Compound	Space group	Case	Functional	Remark	Result
HfZrO4	Pc	C on O's site next to W on Hf's site, polar orthorhombic phase, Hf and Zr in alternate (001) planes, charge -2, on the O site with 2 Hf at 2.13 to 2.25 Å and 2 Zr at 2.13 to 2.26 Å	r2SCAN	such values missed their lab check, which had only other elements	initial-state Zr 3d core-level shift ΔE_B with respect to the perfect crystal for the atom at 2.6 Å from the defect centre -0.52 eV; initial-state Zr 3d core-level shift ΔE_B with respect to the perfect crystal for the atom at 2.8 Å from the defect centre -0.64 eV; initial-state Zr 3d core-level shift ΔE_B with respect to the perfect crystal for the atom at 3.5 Å from the defect centre -0.71 eV; initial-state Zr 3d core-level shift ΔE_B with respect to the perfect crystal for the atom at 3.6 Å from the defect centre -0.45 eV; initial-state Zr 3d core-level shift ΔE_B with respect to the perfect crystal for the atom at 4.2 Å from the defect centre -0.52 eV
m-zirconium oxide	-	defect pair of a Ga atom occupying a Zr lattice site and a Cl atom occupying an O lattice site, q = 0, 3-fold coordinated O site, host O–Zr bond lengths 2.05–2.16 Å	r2SCAN	such values missed their lab check, which had only other elements	mean initial-state Zr 3d binding energy shift of 2 atoms at 3.2 Å from the defect centre, relative to the pristine crystal -0.04 eV; initial-state Zr 3d core-level shift ΔE_B with respect to the perfect crystal for the atom at 3.5 Å from the defect centre 0.09 eV